With RPBE on r2SCAN geometries, we obtain for vacancy-mediated Si diffusion in Ni2Al3 (P-3m1, trigonal) (occupying the Ni lattice site, associated with a missing Ni atom) (remark: the same calculation in r2SCAN missed its lab check; the whole cell distorts, so it may depend on the cell's size; an upper bound) an extrinsic diffusion activation energy (fixed vacancy concentration) of 2.37 eV.

Calculations on subsurface interstitial H under the Pd(111) surface (the most weakly bound atom of an adsorbed layer of 10.1 H atoms/nm² (6 per cell), with the others left on the surface, most stable site 2.15 to 4.3 Å deep) with rev-vdW-DF2 yield a perpendicular height of hydrogen measured from the outermost atoms of the clean surface of -3.30 Å, a distance between H and the closest Pd atom of 1.93 Å, a distance from H to its nearest H neighbor in the adlayer of 4.50 Å and a net charge on hydrogen (Bader partitioning) of -0.01 e.

Calculations on the vacancy–Hf complex (v_N–Hf_Si) in β-Si3N4 (P63/m, hexagonal) (charge -2, spin 1/2, on the N site with 3 Si at a mean 1.74 Å, about Cs symmetry, nucleus: Hf with 3 N at 2.06 to 2.07 Å, part of the defect and with the most spin) with DD-PBE0 on HSE06 geometries (remark: hardly checked against measurements for such a metal; the orbital term is left out, and may be large; the isotropic part lacks core polarization) yield an isotropic hyperfine coupling constant of ¹⁷⁷Hf of -8.45 MHz and a ¹⁷⁷Hf anisotropic hyperfine parameter b (A∥ = a + 2b) of 16.3 MHz.

Calculations on the metathesis reaction GeH4 + Al(CH3)2Cl → GeH3Cl + AlH(CH3)2 in the gas phase with transition-state theory with Eckart tunneling on PBE0-D3(BJ)//ωB97X-D3(BJ) (remark: not checked against measurements) yield a log10 k at 100 °C (high-pressure limit, k in cm³ molecule⁻¹ s⁻¹) of -26.5, a log10 k at 200 °C (high-pressure limit, k in cm³ molecule⁻¹ s⁻¹) of -23.7, a log10 k at 300 °C (high-pressure limit, k in cm³ molecule⁻¹ s⁻¹) of -21.8 and a log10 k at 400 °C (high-pressure limit, k in cm³ molecule⁻¹ s⁻¹) of -20.5.

With rev-vdW-DF2//r2SCAN+rVV10, we obtain for the ligand transfer F* + Al(C2H5)3 → C2H5* + AlF(C2H5)2, which hands C2H5 to a top Al atom (originally bonded to 5 F) on alpha-AlF3 (01-12), 5-fold coordinated site (1.92 nm² slab cell) (remark: not checked against measurements; the product has a lower form) a ΔE_reaction, most strongly bound state found to noninteracting products of 3.06 eV.

Calculations on MoOBr adsorbed on the Si-terminated Mo5Si3(110) surface with RPBE//rev-vdW-DF2 (remark: the same calculation in rev-vdW-DF2 missed its lab check on binding energies) yield a harmonic Gibbs free energy of adsorption at 10 Pa and 200 °C of -2.13 eV, a harmonic Gibbs free energy of adsorption at 10 Pa and 300 °C of -1.82 eV and a harmonic Gibbs free energy of adsorption at 10 Pa and 400 °C of -1.52 eV.

Calculations on an N atom (bonded to 1 Al at 1.89 Å and 3 Ga at 1.95 to 1.97 Å; 3.9 Å from the defect's centre; 6.1 Å into the Al0.25Ga0.75N from the interface at the N face (000-1) of Al0.25Ga0.75N) at interstitial H (charge -1; 4.8 Å into the Al0.25Ga0.75N from the interface at the N face (000-1) of Al0.25Ga0.75N) in a stack of Al2O3-covered Al0.25Ga0.75N(0001) with HSE06 ΔSCF (remark: atoms' shifts narrowly missed their lab check; one small model of the interface; the glass has partly ordered) yield a N 1s core-level shift relative to the same atom in the defect-free structure of -0.31 eV.

With HSE06, we obtain for the H–W complex (H_i–W_Hf) in HfZrO4 (Pc, monoclinic) (net spin moment: 1 μB for charge +2, 2 μB for charge +1, metastable defect configuration for charge +2) (remark: the pair isn't bound at some charges; such energies were too low in their lab check) a vertical emission energy for recombination of a conduction band electron with the defect in charge state +2 of 1.68 eV and a vertical optical transition energy for electron ionization at q = +1 of 3.44 eV.

Calculations on diffusion of the interstitial N along the coincidence interface of NiAl(110) with Ru(0001) (matched at 8:15 surface cells, rotated by 30°, Ru strained by -0.2% and -2.2%) with r2SCAN (remark: this method missed its lab check; an idealized interface) yield a ΔE_seg (reference: same defect in bulk NiAl, negative = segregation favored) of -1.04 eV.

With rev-vdW-DF2, we obtain for gaseous Li2(C11H25N2Si)2 (C11H25N2Si has SMILES CC(C)[N-][Si](C)(C)CN1CCCCC1) (from the crystal with space group C2/c, 2 formula units per primitive cell) a dipole moment of 0.96 D, an average distance between bridged Li atoms of 2.347 Å and a Li-N bond length (avg.) of 2.054 Å.

With r2SCAN, we obtain for an O atom (bonded to 3 Ga; 3.23 Å from the defect) at an O vacancy (charge 0; the missing O was bonded to 3 Ga; nearest metals Ga at 1.6 Å, Ga at 1.6 Å, Ga at 2.9 Å, Zn at 3.7 Å and Ga at 3.7 Å) in amorphous GaZnO_x (Ga/Zn = 5/1) (remark: not checked against measurements; a learned potential made the glass; with the core hole its sign may differ) an O 1s binding energy shift in the initial-state approximation, relative to the O mean in the pristine film of -0.32 eV and a defect-induced initial-state shift in the O 1s binding energy of the same atom of -0.34 eV.

Calculations on interstitial B in diamond cubic Si (Fd-3m) (charge +1) with r2SCAN + T-matrix (remark: not checked against measurements) yield a lowest phonon scattering resonance frequency (sharp or broad) from phase-shift analysis of 6.1 THz.

With r2SCAN+rVV10, we obtain for the removal of one surface atom as GeBr(g) on (2×1)-reconstructed Ge(100) with one H on every dimer atom after H→Br exchange of 6.3 per nm² (1.28 nm² slab cell) (remark: not checked against measurements; an upper bound) a ΔE_removal at the most favorable site found, with any ligands drawn from the surface of 4.80 eV.

With LAK on r2SCAN geometries, we obtain for an H atom (neighbours Zn at 1.77 Å (which has 3 O), In at 1.93 Å (4 O); nearest O at 2.65 and 2.70 Å) at an O vacancy holding one H (charge 0; as H on metal; the missing O was bonded to 2 In and 2 Zn; nearest metals In at 2.0 Å, Zn at 2.1 Å, In at 2.2 Å, Zn at 2.2 Å and Zn at 3.5 Å) in amorphous phase of In-Ga-Zn-O with 1:1:2 cation stoichiometry (remark: a learned potential made the glass; this form is never the stable one in HSE06) a s-orbital spin population in the atom's PAW sphere of 0.025 electrons.

Calculations on In substituting for Sn (In_Sn) in ordered inverse spinel Zn2SnO4 (P4122, tetragonal) with DD-RSH-CAM (remark: the carriers may be the host's own; a charge may not be stable; this method missed its lab check) yield a most positive thermodynamically stable charge state of 1 e.

Calculations on AlP (F-43m, cubic) with r2SCAN yield a QTAIM atomic charge of P surrounded by 4 Al of -2.12 e and a QTAIM atomic charge of Al surrounded by 4 P of 2.12 e.

Calculations on the Ni-C pair (Ni on Cu's site and interstitial C) in Cu (Fm-3m) (108-site supercell) with r2SCAN (remark: not checked against measurements; only an order of magnitude, with no vibrational entropy) yield a log10 of the equilibrium association constant K = [XY]/([X][Y]) in dilute solution at 100 °C (pair and free-solute concentrations per host atom) of 7.9 and a log10 of the equilibrium association constant K = [XY]/([X][Y]) in dilute solution at 400 °C (pair and free-solute concentrations per host atom) of 4.7.

With r2SCAN, we obtain for a TaP(100) slab (I41md, tetragonal) (NbAs-type structure, 16.6 Å slab, relaxed in the 1×1 cell, a cut that shares one atomic plane's atoms between the two sides, with Ta and P outermost on both sides, on one of the slab's two faces, for the P atom 0.57 Å below the outermost atom) (remark: r2SCAN probably overstates the clean faces' magnetism; the clean faces are a reconstruction, which may need heat to form) an out-of-plane displacement Δz from the bulk site (positive outward) of 0.90 Å, a displacement parallel to the surface from the ideal bulk site of 2.13 Å, a partial charge from Bader analysis of -1.14 e and a shortest P-Ta interatomic distance of 2.492 Å.

With TASK on r2SCAN geometries, we obtain for InSb (F-43m) with Ge on 6.25% of the Sb sites (9.0×10²⁰ cm⁻³) (periodic array of neutral dopants, at the undoped r2SCAN+rVV10 lattice, no spin-orbit coupling) (remark: not checked against measurements) an EV − EF (undoped host with the same number of holes in jellium) of 0.322 eV.

With HSE06+D3(BJ)//r2SCAN+rVV10, we obtain for a single Ni adatom on monolayer WS2 under 1.5% of biaxial tension (remark: the same calculation in r2SCAN+rVV10 missed its lab check on metal adatoms; D3's coefficients switch near this geometry) an E_ads (vs. isolated atom, negative = bound) of -2.250 eV.

Calculations on an O atom (bonded to 3 In and 1 Zn at 2.02 to 2.33 Å) in amorphous phase of In-Ga-Zn-O with 10:1:1 cation stoichiometry (defect-free, melt-quenched sample 5) with LAK on r2SCAN geometries (remark: such values missed their lab check; a learned potential made the glass) yield a nuclear quadrupole coupling constant C_Q of ¹⁷O of 2.01 MHz.

Calculations on Mo substituting for Zr (Mo_Zr) in monoclinic ZrO2 (P21/c, monoclinic) (charge +1, spin 1/2, about C1 symmetry, nucleus: O with 1 Mo at 1.88 Å and 2 Zr at 2.20 to 2.22 Å, 1.88 Å from the atom with the most spin) with PBEsol on HSE06 geometries yield a ¹⁷O isotropic hyperfine coupling constant of 3.27 MHz, a ¹⁷O anisotropic hfi parameter (A∥ − a)/2 of -7.36 MHz, a ¹⁷O CQ of 2.92 MHz and an atomic spin population (Voronoi partitioning) of 0.037 electrons.

Calculations on the B–B complex (B_Si–B_Si) in 3C-SiC (3C polytype, charge -1, Cs symmetry, atom: the defect's B with the shorter distance to its nearest C, with 3 C as neighbours) with r2SCAN yield a single-atom spring constant k_max along the stiffest direction with all other atoms clamped of 20.9 eV/Å², a self-force constant along the middle principal axis with the rest of the lattice frozen of 20.8 eV/Å² and a smallest eigenvalue of the on-site force-constant matrix with all other atoms held fixed of 9.96 eV/Å².

Calculations on the band of the symmetric C-H stretch of CH3 bonded to Ga (2 modes per cell) at the reacting site after the step Hf-O-H* + GaMe3 → Hf-O-GaMe2* + CH4 (earlier: HfCl4 binds at O-H and loses Cl as HCl, then H2O replaces the grafted group's Cl with OH, releasing HCl (three times)) on hydroxylated (101) face of α-cristobalite SiO2 with 4.9 OH nm⁻² present as single silanols (1.6 nm² per periodic cell) with PBEsol (remark: the product may have lower forms) yield an average bond length for the stretching mode of 1.102 Å.

With DD-PBE0 on HSE06 geometries, we obtain for Cu on Zn's site next to S on O's site in wurtzite ZnO (P63mc) (charge 0, spin 1/2, about Cs symmetry, nucleus: O with 4 Zn at 1.97 to 1.98 Å, 5.4 Å from the atom with the most spin) (remark: the sign means little, as η is near 1) a ¹⁷O CQ of -0.46 MHz.

With HSE06, we obtain for a V_N–H pair near the SiO2/Al0.25Ga0.75N heterointerface on the polar faces (Al0.25Ga0.75N side of interface 1 with SiO2 (Al0.25Ga0.75N(0001), metal polarity), distance 1.3 Å) (remark: one site in one model; the passivant doesn't stay bonded at the defect; the defect moves or rebonds away from this site; its depth differs with its charge) a net spin magnetic moment in charge state +2 of 0.00 μB, a d_min of the H atom (bond to O, q = +2) of 0.976 Å and an IAO partial charge on H (charge state +2) of 0.42 e.

With LAK on r2SCAN geometries, we obtain for an O atom (bonded to 2 In and 1 Ga at 1.84 to 2.14 Å) in amorphous phase of In-Ga-Zn-O with 1:2:1 cation stoichiometry (defect-free, melt-quenched sample 8) (remark: such values missed their lab check; a learned potential made the glass) a nuclear quadrupole coupling constant C_Q of ¹⁷O of 4.08 MHz.

With r2SCAN, we obtain for an In atom (bonded to 5 O; 2.89 Å from the defect) at an O vacancy (charge 0; the missing O was bonded to 3 In and 1 Zn; nearest metals Zn at 1.6 Å, In at 2.1 Å, In at 2.3 Å, In at 2.8 Å and In at 2.9 Å) in amorphous phase of In-Ga-Zn-O with 5:1:6 cation stoichiometry (remark: not checked against measurements; a learned potential made the glass; with the core hole its sign may differ) an In 1s binding energy shift in the initial-state approximation, relative to the In mean in the pristine film of 0.00 eV and a defect-induced initial-state shift in the In 1s binding energy of the same atom of -0.06 eV.

Calculations on the band of the Hf-O stretch of OH bonded to Hf (one mode per cell) at the reacting site before the step O-H* + SiCl4 → O-SiCl3* + HCl on HfO2(-111) (monoclinic, hydroxylated, terminal OH 2.3/nm², bridging OH 2.3/nm²) (1.3 nm² per periodic cell) with PBEsol yield an average bond length for the stretching mode of 2.049 Å.

Calculations on InGaZnO4 (R3m) with Sc on 11.1% of the Zn sites (1.4×10²¹ cm⁻³) (crystal with Ga and Zn in separate layers, periodic array of neutral dopants, at the undoped r2SCAN lattice, no spin-orbit coupling) with HSE06 on r2SCAN geometries (remark: not checked against measurements) yield an εF − εc for the undoped host with a jellium background at matched electron concentration of 1.374 eV.

Calculations on an O atom (bonded to 3 Ga; 2.64 Å from the defect) at an O vacancy (charge +2; the missing O was bonded to 2 Ga; nearest metals Ga at 2.2 Å, Ga at 2.7 Å, Ga at 2.9 Å, In at 3.4 Å and In at 3.5 Å) in amorphous InGaO_x (In/Ga = 1/2) with r2SCAN (remark: not checked against measurements; a learned potential made the glass; without the cell's charged background, about 0.2 eV higher per unit of positive charge; with the core hole its sign may differ) yield an O 1s binding energy shift in the initial-state approximation, relative to the O mean in the pristine film of 0.15 eV and a defect-induced initial-state shift in the O 1s binding energy of the same atom of 0.34 eV.

Calculations on thermal ALD of ZrSi2 on Si-terminated ZrSi2(021) (axes c < a < b) from Zr(CH3)2Cp2, then SiHCl3, then H2 (doses: 10 Pa for 2 s then 100 Pa for 10 s then 100 Pa for 10 s, with 5 s purges) with a mean-field microkinetic model on r2SCAN+rVV10//rev-vdW-DF2 (worse than guessing on published processes) (remark: this model missed its lab check; the model has no sink for the precursor's carbon, so any that stays limits growth; some by-products' volatility is assumed; saturation is unsure, as dense layers rebuild the surface; no growth of ZrSi2, with solid SiC favoured; that may be false, as this functional puts deposition too far uphill; not yet steady) yield a net GPC (Si, 100 °C) of 0.015 atoms/nm² and a net GPC (Zr, 100 °C) of 0.00 atoms/nm².